DFT results

According to DFT (LDA), Ti₂Ni₂Si [Immm] has a density of states within about 0.2 eV of the Fermi level of 1.013 states/eV per atom.

At the optB88-vdW level, PdAuAgIn2 [P3m1] (on the lattice of NiAuAgIn2) shows a density of states within about 0.2 eV of the Fermi level of 0.374 states/eV per atom.

At the hybrid DFT (HSE06) level, Mn₃Co₄Zn [R3̄m] shows a density of states within about 0.2 eV of the Fermi level of 0.260 states/eV per atom, a spin polarisation near the Fermi level of 4.03 % and a largest spin moment on one atom of 4.049 μB.

At the SOGGA level, In₃Zn₂Sn [P4/mmm] (with the lattice vectors of Mg₃Zn₂Sn) shows a density of states within about 0.2 eV of the Fermi level of 0.399 states/eV per atom.

According to DFT (PBEsol), Ti2NbAl3 [P-3m1] has a density of states within about 0.2 eV of the Fermi level of 0.655 states/eV per atom, a shear modulus (Hill average) of 56.14 GPa, a Young's modulus (Hill average) of 146.2 GPa, an elastic constant C11 of 214.1 GPa, an elastic constant C12 of 121.0 GPa and an elastic constant C13 of 38.48 GPa.

According to WC, Co2NiAl [P4/mmm] (at 12 GPa) has a density of states within about 0.2 eV of the Fermi level of 1.156 states/eV per atom, a mean Fermi velocity of 1.978 10⁵ m/s, a spin polarisation near the Fermi level of -68.32 % and a largest spin moment on one atom of 1.286 μB.

At the DFT (r2SCAN) level, Ta4NbW [C2/m] (+0.8% biaxial strain in the (010) plane) shows a density of states within about 0.2 eV of the Fermi level of 1.113 states/eV per atom, an energy relative to the unstrained cell of 2.292 meV/atom and a mean in-plane stress, positive in tension of 2.396 GPa.

At the TM level, LaNiCuSi₂ [I4̄m2] shows a density of states within about 0.2 eV of the Fermi level of 0.430 states/eV per atom.